hafnium oxide (space group Pca2₁, No. 29), vacancy on the Hf sublattice, net spin 0 μB at charge 0 and 1 μB at charge -1 by DFT (r2SCAN) (remark: the same atoms are lower as another defect; a lower electronic state was found; the carrier changes its orbital on the way; one vibration describes it poorly; such barriers missed their lab check, and real ones can be far lower) → classical capture barrier from the configuration-coordinate curves (hole capture at charge -1) 0.39 eV